Calculated properties

At the DFT (r2SCAN) level, tetragonal Al5Cu3Pt2 (P4/mmm) (uniaxially strained by +3.6% along [110]) shows a mean transverse strain ε_trans of -1.051 %.
According to BLYP, tetragonal B2CuLa2N2Rh (P-4m2) has a computed Eg of 0.00 eV.